bare C54-TiSi2(001), reaction MoCl5 → MoCl4* + Cl* at a full inhibitor layer of pyridine (bound by pyridine → C5H4N* + H*; 3.8 per nm²), less one molecule per cell,, 1.57 nm² cell, gas at 10 Pa | transition-state theory on optB88-vdW//r2SCAN+rVV10 (remark: not checked against measurements; other bonds change too; the inhibitors move aside, over an unknown barrier; the slab has a lower form; with estimated vibrations) | log10 of the net rate per site in s⁻¹ at 250 °C, for this reaction in the absence of competing ones: 4.1 | log10 of the net rate per site in s⁻¹ at 400 °C, for this reaction in the absence of competing ones: 4.1 | log10 of the net rate per site in s⁻¹ at 550 °C, for this reaction in the absence of competing ones: 4.0
a-SiO2 with an OH site density of 4.1 sites/nm², reaction [C4H10O2Si]H* + MoO2Cl2 → [C4H10O2Si]MoO2Cl* + HCl at a full inhibitor layer of butyltrihydroxysilane (bound by Si(nBu)(OH)3 + H* → SiC4H11O2* + H2O; 2.8 per nm²), 1.45 nm² surface unit cell, gas-phase pressure of 10 Pa | transition-state theory on rev-vdW-DF2//r2SCAN+rVV10 (remark: not checked against measurements; one patch of a glass that a learned potential made; the slab has a lower form; with estimated vibrations) | log10 of the net rate per site in s⁻¹ at 250 °C, for this reaction in the absence of competing ones: -0.1 | log10 of the net rate per site in s⁻¹ at 400 °C, for this reaction in the absence of competing ones: -0.3 | log10 of the net rate per site in s⁻¹ at 550 °C, for this reaction in the absence of competing ones: -0.4
W (110), bare, reaction HfCp2Me2 → Hf(C5H5)2Me* + Me* (HfCp2Me2 = bis(cyclopentadienyl)dimethylhafnium) at a full inhibitor layer of trimethoxy(propyl)silane (bound by Si(nPr)(OMe)3 → SiC5H13O2* + CH2O* + ½ H2; 2.0 per nm²), less one molecule per cell,, 1.48 nm² surface unit cell, gas-phase pressure of 10 Pa | transition-state theory on r2SCAN+rVV10 (remark: not checked against measurements; from a constrained structure, not a true saddle; the product can fall back, so it assumes a further step that takes 1 s; the reference layer relaxed to a lower form; the true top may be higher; with estimated vibrations) | log10 of the net rate per site in s⁻¹ at 150 °C, for this reaction in the absence of competing ones: -8.1 | log10 of the net rate per site in s⁻¹ at 250 °C, for this reaction in the absence of competing ones: -6.5 | log10 of the net rate per site in s⁻¹ at 350 °C, for this reaction in the absence of competing ones: -5.8
bare Cu(111), reaction Hf(NMe2)4 → C8H23HfN4* + H* (by C-H scission; Hf(NMe2)4 = tetrakis(dimethylamido)hafnium) at a full inhibitor layer of trichloro(propyl)silane (bound by Si(nPr)Cl3 → SiC3H7Cl2* + Cl*; 2.0 per nm²), 1.48 nm² cell, gas at 10 Pa | transition-state theory on rev-vdW-DF2//r2SCAN+rVV10 (remark: not checked against measurements; an unconfirmed saddle; assumes that the H is carried off; the inhibitors move aside, over an unknown barrier; with estimated vibrations) | log10 of the net rate per site in s⁻¹ at 150 °C, for this reaction in the absence of competing ones: -3.3 | log10 of the net rate per site in s⁻¹ at 250 °C, for this reaction in the absence of competing ones: -3.7 | log10 of the net rate per site in s⁻¹ at 350 °C, for this reaction in the absence of competing ones: -3.9
a-Si3N4 surface bearing 4.3 NH2 groups and 4.3 NH groups per nm², reaction Mo(CO)6 → MoC6O6(NH2)* (in which the surface's Si-N bond parts, with what it took from the surface in brackets) at a full inhibitor layer of 1,2,4-triazole (bound by triazole + NH2* → C2H2N3* + NH3; 3.4 per nm²), less one molecule per cell,, 1.16 nm² surface unit cell, gas-phase pressure of 10 Pa | transition-state theory on rev-vdW-DF2//r2SCAN+rVV10 (remark: not checked against measurements; its edge-sharing tetrahedra may be unusually reactive; one patch of a glass that a learned potential made; the slab has a lower form; with estimated vibrations) | log10 of the net rate per site in s⁻¹ at 150 °C, for this reaction in the absence of competing ones: -18.5 | log10 of the net rate per site in s⁻¹ at 250 °C, for this reaction in the absence of competing ones: -15.0 | log10 of the net rate per site in s⁻¹ at 350 °C, for this reaction in the absence of competing ones: -12.8
a-HfO2 with an OH site density of 6.7 sites/nm², reaction O-H* + WF6 → O-WF5* + HF, 1.19 nm² surface unit cell, gas-phase pressure of 10 Pa | transition-state theory on HSE06-D3(BJ)//r2SCAN+rVV10 (remark: r2SCAN+rVV10 missed its lab check on sticking probabilities; a higher saddle may lie on the way; a lower path may exist; includes a rearrangement of the surface; one patch of a glass that a learned potential made) | log10 of the net rate per site in s⁻¹ at 150 °C, for this reaction in the absence of competing ones: 1.3 | log10 of the net rate per site in s⁻¹ at 250 °C, for this reaction in the absence of competing ones: 3.4 | log10 of the net rate per site in s⁻¹ at 350 °C, for this reaction in the absence of competing ones: 4.0 | log10 of the net rate per site in s⁻¹ at 450 °C, for this reaction in the absence of competing ones: 4.1
bare (100) face of TiN, reaction Zr(NMe2)4 → C8H23N4Zr* + H* (by C-H scission, on the surface's metal atoms; Zr(NMe2)4 = tetrakis(dimethylamido)zirconium) at a full inhibitor layer of butanethiol (bound by BuSH → C4H9S* + ½ H2; 5.6 per nm²), 1.78 nm² surface unit cell, gas-phase pressure of 10 Pa | transition-state theory on optB88-vdW//r2SCAN+rVV10 (remark: not checked against measurements; from a constrained structure, not a true saddle; the final products' energy is unknown; the inhibitors move aside, over an unknown barrier; the reference layer relaxed to a lower form; with estimated vibrations) | log10 of the net rate per site in s⁻¹ at 150 °C, for this reaction in the absence of competing ones: -58.2 | log10 of the net rate per site in s⁻¹ at 250 °C, for this reaction in the absence of competing ones: -48.5 | log10 of the net rate per site in s⁻¹ at 350 °C, for this reaction in the absence of competing ones: -41.9
a-TiO2 with an OH site density of 4.1 sites/nm², reaction Ru(tmm)(CO)3 → Ru(tmm)(CO)2* + CO (Ru(tmm)(CO)3 = tricarbonyl(trimethylenemethane)ruthenium) at a full inhibitor layer of 3-hexyne (bound by hexyne + H* → C6H11*; 2.7 per nm²), 1.46 nm² surface unit cell, gas-phase pressure of 10 Pa | transition-state theory on HSE06-D3(BJ)//r2SCAN+rVV10 (remark: not checked against measurements; no saddle was found; one patch of a glass that a learned potential made; the products lie above the transition state; with estimated vibrations) | log10 of the net rate per site in s⁻¹ at 150 °C, for this reaction in the absence of competing ones: -23.0 | log10 of the net rate per site in s⁻¹ at 250 °C, for this reaction in the absence of competing ones: -18.5 | log10 of the net rate per site in s⁻¹ at 350 °C, for this reaction in the absence of competing ones: -15.5
Ru (0001), bare, reaction Ru(C6H6)(chd) → Ru(chd)* + C6H6* (Ru(C6H6)(chd) = (benzene)(1,3-cyclohexadiene)ruthenium) at a full inhibitor layer of acetic acid (bound by AcOH → C2H3O2* + ½ H2; 7.6 per nm²), 1.57 nm² surface unit cell, gas-phase pressure of 10 Pa | transition-state theory on rev-vdW-DF2//r2SCAN+rVV10 (remark: not checked against measurements; a structure isn't fully relaxed; a surface atom is drawn up, over an unknown barrier; from a constrained structure, not a true saddle; the final products' energy is unknown; the top may be a constrained point on the way into the layer; with estimated vibrations) | log10 of the net rate per site in s⁻¹ at 150 °C, for this reaction in the absence of competing ones: -67.6 | log10 of the net rate per site in s⁻¹ at 250 °C, for this reaction in the absence of competing ones: -54.9 | log10 of the net rate per site in s⁻¹ at 350 °C, for this reaction in the absence of competing ones: -46.2
a-Al2O3 with an OH site density of 7.2 sites/nm², reaction Mo(cht)(CO)3 → Mo(cht)(CO)2* + CO (Mo(cht)(CO)3 = tricarbonyl(cycloheptatriene)molybdenum) at a full inhibitor layer of aniline (bound by aniline + OH* → C6H6N* + H2O; 4.5 per nm²), 1.11 nm² surface unit cell, gas-phase pressure of 10 Pa | transition-state theory on HSE06-D3(BJ)//r2SCAN+rVV10 (remark: not checked against measurements; a structure isn't fully relaxed; from a constrained structure, not a true saddle; one patch of a glass that a learned potential made; other bonds change too; the final products' energy is unknown; the slab has a lower form; with estimated vibrations) | log10 of the net rate per site in s⁻¹ at 150 °C, for this reaction in the absence of competing ones: -97.2 | log10 of the net rate per site in s⁻¹ at 250 °C, for this reaction in the absence of competing ones: -79.0 | log10 of the net rate per site in s⁻¹ at 350 °C, for this reaction in the absence of competing ones: -66.7
Cu native-oxide surrogate, Cu2O(100) with 5.6 bridging OH per square nanometer, reaction AlMe3 → C3H8Al* + H* (by C-H scission; AlMe3 = trimethylaluminium), 1.43 nm² surface unit cell, gas-phase pressure of 10 Pa | transition-state theory on r2SCAN+rVV10 (remark: this method missed its lab check on sticking probabilities; a by-product's leaving isn't counted; a lower path may exist; the product can fall back, so it assumes a further step that takes 1 s; with estimated vibrations) | log10 of the net rate per site in s⁻¹ at 150 °C, for this reaction in the absence of competing ones: -4.3 | log10 of the net rate per site in s⁻¹ at 250 °C, for this reaction in the absence of competing ones: -4.2 | log10 of the net rate per site in s⁻¹ at 350 °C, for this reaction in the absence of competing ones: -5.7 | log10 of the net rate per site in s⁻¹ at 450 °C, for this reaction in the absence of competing ones: -6.8
a-Ta2O5 with an OH site density of 4.7 sites/nm², reaction Mo(PhEt)2 → Mo(PhEt)* + PhEt (Mo(PhEt)2 = bis(ethylbenzene)molybdenum), 1.27 nm² surface unit cell, gas-phase pressure of 10 Pa | transition-state theory on optB88-vdW//r2SCAN+rVV10 (remark: r2SCAN+rVV10 missed its lab check on sticking probabilities; a lower path may exist; crowded by its periodic images; from a constrained structure, not a true saddle; one patch of a glass that a learned potential made; the slab has a lower form; with estimated vibrations) | log10 of the net rate per site in s⁻¹ at 150 °C, for this reaction in the absence of competing ones: -15.7 | log10 of the net rate per site in s⁻¹ at 250 °C, for this reaction in the absence of competing ones: -10.8 | log10 of the net rate per site in s⁻¹ at 350 °C, for this reaction in the absence of competing ones: -9.3 | log10 of the net rate per site in s⁻¹ at 450 °C, for this reaction in the absence of competing ones: -8.3
Mo (110), bare, reaction [C4H9S]* + GaCl3 → Cl* + [C4H9S]GaCl2* at a full inhibitor layer of butanethiol (bound by BuSH → C4H9S* + ½ H2; 5.9 per nm²), 1.54 nm² surface unit cell, gas-phase pressure of 10 Pa | transition-state theory on rev-vdW-DF2//r2SCAN+rVV10 (remark: not checked against measurements; from a constrained structure, not a true saddle; the top may be a constrained point on the way into the layer; with estimated vibrations) | log10 of the net rate per site in s⁻¹ at 150 °C, for this reaction in the absence of competing ones: -18.4 | log10 of the net rate per site in s⁻¹ at 250 °C, for this reaction in the absence of competing ones: -14.9 | log10 of the net rate per site in s⁻¹ at 350 °C, for this reaction in the absence of competing ones: -12.5
a-InGaZnO4 with an OH site density of 6.9 sites/nm², reaction O-H* + SiMe3(NMe2) → O-SiMe3* + HNMe2 (SiMe3(NMe2) = (dimethylamino)trimethylsilane), 1.16 nm² surface unit cell, gas-phase pressure of 10 Pa | transition-state theory on HSE06-D3(BJ)//r2SCAN+rVV10 (remark: r2SCAN+rVV10 missed its lab check on sticking probabilities; one patch of a glass that a learned potential made; the slab has a lower form) | log10 of the net rate per site in s⁻¹ at 150 °C, for this reaction in the absence of competing ones: 0.5 | log10 of the net rate per site in s⁻¹ at 250 °C, for this reaction in the absence of competing ones: -0.1 | log10 of the net rate per site in s⁻¹ at 350 °C, for this reaction in the absence of competing ones: -0.5 | log10 of the net rate per site in s⁻¹ at 450 °C, for this reaction in the absence of competing ones: -0.8
hydroxylated m-ZrO2(-111) surface (4.5 bridging OH/nm²), reaction O-H* + HfCl4 → O-HfCl3* + HCl at a full inhibitor layer of bis(dimethylamino)dimethylsilane (bound by SiMe2(NMe2)2 + H* → SiC4H12N* + C2H7N; 2.3 per nm²), less one molecule per cell,, 1.33 nm² surface unit cell, gas-phase pressure of 10 Pa | transition-state theory on optB88-vdW//r2SCAN+rVV10 (remark: not checked against measurements; with estimated vibrations) | log10 of the net rate per site in s⁻¹ at 150 °C, for this reaction in the absence of competing ones: 0.9 | log10 of the net rate per site in s⁻¹ at 250 °C, for this reaction in the absence of competing ones: 3.1 | log10 of the net rate per site in s⁻¹ at 350 °C, for this reaction in the absence of competing ones: 4.0
AlN(0001) surface terminated by NH2 on three quarters of the top Al and by NH3 on the remaining quarter, reaction N-H* + Ru(C6H6)(chd) → N-Ru(chd)(C6H6·H)* (Ru(C6H6)(chd) = (benzene)(1,3-cyclohexadiene)ruthenium), 1.00 nm² surface unit cell, gas-phase pressure of 10 Pa | transition-state theory on ωB97M-V//r2SCAN+rVV10 (remark: r2SCAN+rVV10 missed its lab check on sticking probabilities; a higher saddle may lie on the way; a lower path may exist; the polar slab has an unscreened field; the product can fall back, so it assumes a further step that takes 1 s; with estimated vibrations) | log10 of the net rate per site in s⁻¹ at 150 °C, for this reaction in the absence of competing ones: -42.8 | log10 of the net rate per site in s⁻¹ at 250 °C, for this reaction in the absence of competing ones: -37.5 | log10 of the net rate per site in s⁻¹ at 350 °C, for this reaction in the absence of competing ones: -33.9 | log10 of the net rate per site in s⁻¹ at 450 °C, for this reaction in the absence of competing ones: -31.3